DFT results

compound  case  functional  remark  Bader atomic charge of Tl at the TS of the hop [e]  total spin magnetic moment at the top of the migration barrier [μB]  nearest-neighbour distance of Tl at the migration saddle point [Å]  distortion energy of the amorphous matrix at the saddle point for migration [eV]
interstitial Tl atom in amorphous hydrogenated silicon carbonitride, a-SiCN:H, containing 39 at.% H  q = +1, mean over supercells  r2SCAN  the glass is a bond-switching model  0.79  0  2.38  0.35